According to GFN1-xTB (tight binding), a sheet of MoW<sub>3</sub>S<sub>8</sub> (uniaxial strain ε<sub>yy</sub> = -2%, y in-plane and ⊥ shortest lattice vector) has a strain energy E<sub>s</sub> of 4.077 meV/atom and a σ<sub>2D</sub> (uniaxial, tensile positive) of -2.228 N/m. At the PBE level, GaInSeTe (Fmmm, #69) (+1.5% (001) biaxial strain) shows a strain energy E<sub>s</sub> of 1.806 meV/atom and an average in-plane normal stress (+ tensile, − compressive) of 0.733 GPa. At the PET-OMat-S (machine-learned potential) level, rock-salt barium telluride (-4.5% uniaxial deformation along [111]) shows a strain energy E<sub>s</sub> of 7.918 meV/atom and a uniaxial stress σ (positive in tension) of -1.191 GPa. According to Stillinger-Weber (force field), Cd4HgS2Te3 (Cm) (+1% biaxial strain in the (100) plane) has a strain energy E<sub>s</sub> of 1.621 meV/atom and an average in-plane normal stress (+ tensile, − compressive) of 0.857 GPa. At the PET-MAD-S 1.6 (machine-learned potential) level, α-magnesium sulfate (-1.5% (001) biaxial strain) shows a strain energy E<sub>s</sub> of 3.156 meV/atom and an average in-plane normal stress (+ tensile, − compressive) of -3.119 GPa. According to PET-OMat-S (machine-learned potential), Mo<sub>2</sub>WAl (P2/m, #10) (+0.8% (100) biaxial strain) has a strain energy E<sub>s</sub> of 2.455 meV/atom and an average in-plane normal stress (+ tensile, − compressive) of 3.070 GPa. According to SevenNet-0 (machine-learned potential), Ta<sub>2</sub>AsP (P-6m2, #187) (+1% uniaxial deformation along [11-20]) has a strain energy E<sub>s</sub> of 0.743 meV/atom and a uniaxial stress σ (positive in tension) of 1.419 GPa. At the PBE level, ZnCdCaS<sub>3</sub> (P3m1, #156) (-2% (0001) biaxial strain) shows a strain energy E<sub>s</sub> of 5.826 meV/atom and an average in-plane normal stress (+ tensile, − compressive) of -1.730 GPa. At the PET-MAD-S 1.6 (machine-learned potential) level, Cu<sub>3</sub>InO<sub>2</sub> (P2, #3) (+2.4% uniaxial deformation along [100]) shows a strain energy E<sub>s</sub> of 0.601 meV/atom and a uniaxial stress σ (positive in tension) of 0.557 GPa. According to PBEsol, Ge<sub>3</sub>Si<sub>5</sub> (P3m1, #156) (+1.12% shear, axes [1-100] and [0001]) has a strain energy E<sub>s</sub> of 0.366 meV/atom and a stress in shear of 0.497 GPa. At the PBEsol level, ZnHgS<sub>2</sub> (P3m1, #156) (-1% (10-10) biaxial strain) shows a strain energy E<sub>s</sub> of 1.563 meV/atom and an average in-plane normal stress (+ tensile, − compressive) of -1.037 GPa. According to MACE-MPA-0+D3(BJ) (machine-learned potential), In<sub>2</sub>TeSe (Cm, #8) (-1.6% uniaxial deformation along [100]) has a strain energy E<sub>s</sub> of 1.193 meV/atom and a uniaxial stress σ (positive in tension) of -0.724 GPa. According to MACE-MPA-0 (machine-learned potential), Rb4VS4 (P-43m) (-1% biaxial strain in the (110) plane) has a strain energy E<sub>s</sub> of 0.331 meV/atom and an average in-plane normal stress (+ tensile, − compressive) of -0.173 GPa. At the PBE0 level, pre-perovskite lead titanate (-2.25% (110) biaxial strain) (remark: doubtful: it includes the strain energy of another functional's geometry) shows a strain energy E<sub>s</sub> of 2.460 meV/atom. According to CHGNet 0.3.0 (machine-learned potential), CsCl-type RuSc ((001) plane strained biaxially by +1.5%, remaining dimensions unchanged) has a strain energy E<sub>s</sub> of 8.405 meV/atom and an average in-plane normal stress (+ tensile, − compressive) of 4.897 GPa. According to EAM (force field), Al<sub>7</sub>Ni (Cmmm, #65) (uniaxial strain ∥ [100]: -3%, transverse dimensions constant) has a strain energy E<sub>s</sub> of 5.918 meV/atom and a uniaxial stress σ (positive in tension) of -3.852 GPa. At the r²SCAN level, SiSn (Pmma, #51) (-3% uniaxial deformation along [010]) shows a strain energy E<sub>s</sub> of 8.570 meV/atom and a uniaxial stress σ (positive in tension) of -3.427 GPa. At the MACE-MPA-0 (machine-learned potential) level, cadmium metastannate (C2/m, #12) (-2.4% uniaxial deformation along [010]) shows a strain energy E<sub>s</sub> of 4.214 meV/atom and a uniaxial stress σ (positive in tension) of -4.028 GPa. At the LDA level, lead metastannate (Amm2, #38) ((010) plane strained biaxially by +2.25%, remaining dimensions unchanged) shows a strain energy E<sub>s</sub> of 12.39 meV/atom and an average in-plane normal stress (+ tensile, − compressive) of 6.228 GPa. At the PBE level, CdMgS<sub>2</sub> (P3m1, #156) (+1.5% uniaxial deformation along [11-20]) shows a strain energy E<sub>s</sub> of 0.791 meV/atom and a uniaxial stress σ (positive in tension) of 0.754 GPa. According to PET-OMat-S (machine-learned potential), Mg7V (I4/mmm) (-2.4% biaxial strain in the (110) plane) (remark: doubtful) has a strain energy E<sub>s</sub> of 3.072 meV/atom and an average in-plane normal stress (+ tensile, − compressive) of -1.075 GPa. According to PBE, alpha-potassium bifluoride (I4/mcm, #140) (+0.75% uniaxial deformation along [100]) has a strain energy E<sub>s</sub> of 0.000 meV/atom and a uniaxial stress σ (positive in tension) of 0.247 GPa. According to EAM (force field), Mo<sub>5</sub>Ti (P4/mmm, #123) (-1% uniaxial deformation along [100]) has a strain energy E<sub>s</sub> of 1.527 meV/atom and a uniaxial stress σ (positive in tension) of -3.087 GPa. According to PET-MAD-S 1.6 (machine-learned potential), In<sub>2</sub>S<sub>2</sub>Se (Cc, #9) (-1.5% (001) biaxial strain) has a strain energy E<sub>s</sub> of 4.720 meV/atom and an average in-plane normal stress (+ tensile, − compressive) of -2.166 GPa. At the EAM (force field) level, WTi2 (I4/mmm) (+1.5% biaxial strain in the (001) plane) shows a strain energy E<sub>s</sub> of 3.685 meV/atom and an average in-plane normal stress (+ tensile, − compressive) of 2.422 GPa. According to PW91, a sheet of GeSSe (uniaxially strained in-plane by +2.4%, normal to a shortest lattice vector, remaining dimensions unchanged) has a strain energy E<sub>s</sub> of 4.358 meV/atom and a σ<sub>2D</sub> (uniaxial, tensile positive) of 1.721 N/m. According to PBEsol, soda niter (sodium nitrate) (+1.5% (0001) biaxial strain) has a strain energy E<sub>s</sub> of 0.793 meV/atom and an average in-plane normal stress (+ tensile, − compressive) of 0.925 GPa. According to PBEsol, In2AlP2Sb (Imm2) (-3% biaxial strain in the (001) plane, other dimensions held) has a strain energy E<sub>s</sub> of 23.68 meV/atom and an average in-plane normal stress (+ tensile, − compressive) of -4.845 GPa. At the PET-OMat-S (machine-learned potential) level, GeSiO<sub>4</sub> (Cmmm, #65) (-1% (001) biaxial strain) shows a strain energy E<sub>s</sub> of 2.174 meV/atom and an average in-plane normal stress (+ tensile, − compressive) of -4.043 GPa. According to PBE, Li4AgCl5 (R-3m) (+2% uniaxial strain along [11-20]) has a strain energy E<sub>s</sub> of 0.783 meV/atom and a uniaxial stress σ (positive in tension) of 0.779 GPa. According to PET-MAD-S 1.6 (machine-learned potential), CuCoSi<sub>4</sub> (R-3m, #166) (+1.5% (0001) biaxial strain) has a strain energy E<sub>s</sub> of 3.788 meV/atom and an average in-plane normal stress (+ tensile, − compressive) of 3.028 GPa. At the PET-MAD-S 1.6 (machine-learned potential) level, Zn<sub>3</sub>S<sub>2</sub>Se (P3m1, #156) (-1.5% (0001) biaxial strain) shows a strain energy E<sub>s</sub> of 4.291 meV/atom and an average in-plane normal stress (+ tensile, − compressive) of -2.252 GPa.